Al on W's site in a stack of amorphous SiO2 between W(110) electrodes with 1.8 more O per nm², in the electrode's outer plane at interface 1, at a site bonded to 2 O + 8 W, 8.8×10¹³ per cm² by r²SCAN (remark: one site in one model) => d_min of the Al atom (bond to O) 1.93 Å, charge state of the Al atom by Bader charge partitioning 1.64 e
substitutional Al at the Ti site in an amorphous HfO2 stack between TiN(001) electrodes with 5.2 extra O/nm², at interface 1, 0.9 Å away from the last atomic plane of the electrode, bonded to 5×N and 1×O, 8.6×10¹³ cm⁻² by r²SCAN (remark: one site in one model; the defect moves or rebonds away from this site; includes another atom's leaving its site) => d_min of the Al atom (bond to O) 1.77 Å, charge state of the Al atom by Bader charge partitioning 2.54 e